DFT results

formula	symmetry	case	measured	functional	remark	result
CaLa2ZrO6	R3	-	-	PBEsol	without LO-TO splitting	highest zone-center phonon 640 cm-1
hydrogen	Pa-3, cubic	under 3 GPa pressure	H2 (solid, P63/mmc) at ambient pressure: band gap = 15.0 eV (solid molecular hydrogen)	QSGW	-	calculated band gap 14.56 eV
niobium pentoxide	Pmmn, orthorhombic	-	-	HSE06+D3(BJ)	-	highest zone-centre vibration of the computed cell 1014 cm⁻¹
IrPTe	Pmn21, orthorhombic	-	-	r2SCAN-L	-	volume 19.5 Å³/atom
Nb5Ru	P4/mmm, tetragonal	uniaxial [100] strain of +1.6%	-	LDA	-	density of states within about 0.2 eV of the Fermi level 0.792 states/eV per atom
Ba4GeP	P4/mmm	-	-	PBEsol+D3(BJ)	-	density of states within about 0.4 eV of the Fermi level 0.634 states/eV per atom
YAu2Sn	I4/mmm, tetragonal	-	-	r2SCAN+SOC	-	density of states within about 0.2 eV of the Fermi level 0.322 states/eV per atom; mean Fermi velocity 10.29 10⁵ m/s
Cd3Pb2STe4	R3m, rhombohedral	-	-	HSE06	-	calculated smallest direct gap 1.166 eV; hole mass (harmonic mean over directions) 0.375 m_e
Ta4SiCN2	Pmm2, orthorhombic	-	-	HSE06	-	formation energy -0.45 eV/atom
Cu2AlBSe4	I-4	-	-	r²SCAN	-	lowest optical phonon at the zone centre (negative if imaginary) 69.25 cm⁻¹; mean electronic relative permittivity 7.835; long-wavelength refractive index (mean over directions) 2.799
ScZrGa	I4mm, tetragonal	-	-	r²SCAN	-	bulk modulus 91 GPa
Rb2NaInI4	P2/m	-	-	r²SCAN	-	volume 44.4 Å³/atom
zirconium disulfide	Pbca, orthorhombic	-	ZrS2 (CdI2 type, P-3m1): static permittivity = 34.5 (in the basal plane, 298 K, from oscillator fit to reflectance, infrared reflectance)	r²SCAN	-	static dielectric constant 24.1
SrSn2TeS2	C2, monoclinic	-	-	r²SCAN	doubtful: the cells may differ in a second way, such as a distortion that only some of them made, so their differences needn't come from the stated change	mean electronic relative permittivity 17.62
Cs3La2ScS6	Cm, monoclinic	-	-	HSE06	-	calculated band gap 3.28 eV
Ti2CuAl	Amm2	on the lattice of Sc2CuAl	-	PBEsol	-	density of states within about 0.2 eV of the Fermi level 1.421 states/eV per atom; mean Fermi velocity 1.865 10⁵ m/s; Drude plasma energy (mean over directions) 2.971 eV; resistivity times mean free path, ρλ (mean over directions) 12.44 10⁻¹⁶ Ω m²
L12 Ni3Fe	Pm-3m	-2% uniaxial strain along [110]	unstrained Ni3Fe (Cu3Au type (L1_2), Pm-3m): ordered moment = 2.97 μB (for Fe, 298 K, neutron diffraction and magnetization)	PBEsol	-	density of states within about 0.2 eV of the Fermi level 0.741 states/eV per atom; mean Fermi velocity 2.967 10⁵ m/s; spin polarisation near the Fermi level -57.66 %; largest spin moment on one atom 2.854 μB; energy relative to the unstrained cell 4.222 meV/atom; uniaxial stress, positive in tension -6.776 GPa
Pb5S4Se	I4/mmm, tetragonal	-	-	TM	doubtful: it includes the strain energy of another functional's geometry	formation energy -0.59 eV/atom
RbLiGeF6	P312, trigonal	strained +2.4% in shear between [0001] and [1-100]	-	r²SCAN	-	static dielectric constant 4.8
MgCdZnS3	Cm, monoclinic	-	-	HISS	-	volume 22.3 Å³/atom
RbPtO6I	P312	+0.8% biaxial strain in the (11-20) plane	-	PET-OMat-S (machine-learned potential)	-	energy relative to the unstrained cell 0.610 meV/atom; mean in-plane stress, positive in tension 0.696 GPa
SrPdSb	P-6m2, hexagonal	uniaxial [1-100] strain of +3%	-	rev-vdW-DF2	-	calculated band gap 0.00 eV
CsAg2I3	Immm, orthorhombic	-	-	HSE06	-	calculated band gap 2.79 eV
KHI2	C2/c, monoclinic	-	-	r2SCAN+D3(BJ)-ATM	-	volume 38.0 Å³/atom